Simulation summary

Within r2SCAN meta-GGA, K3Fe5O10 (Cm) is found to have a net magnetic moment μ of 0.17 μB/atom.
Within HSE06 hybrid DFT, NaLi3(SO4)2 (P-1) is found to have a net magnetic moment μ of 0.00 μB/atom.